r²SCAN gives Na2PbMgF6 (space group R3) a field gradient Vzz (Pb) of 7.29 ×10²¹ V/m², a field gradient's asymmetry (Pb) of 0.00, a field gradient Vzz (Mg) of 0.085 ×10²¹ V/m², a field gradient's asymmetry (Mg) of 0.00, a quadrupole coupling size (Mg) of 0.409 MHz and a highest NQR line (Mg) of 0.123 MHz.